formula	case	functional	remark	result
amorphous Ga2O3	O atom (neighbours Ga at 1.86 Å (which has 5 O), Ga at 1.92 Å (6 O), Ga at 1.95 Å (5 O)), defect-free, quenched sample 7	r²SCAN ΔSCF	not checked against measurements; a learned potential made the glass	core-level O 1s binding-energy shift (relative to its element's mean in the defect-free film) -0.99 eV
adsorbed CH2CH2OH on Ru(0001) bearing 1.3 preadsorbed 2,4-dimethylpentadienyl (dmpd) groups per nm²	1.59 nm² cell, dmpd: 2,4-dimethylpentadienyl	rev-vdW-DF2	this method missed its lab check on clean surfaces; the clean surface's cell may differ in width	change in adsorption energy from the clean surface (positive if weaker) 0.17 eV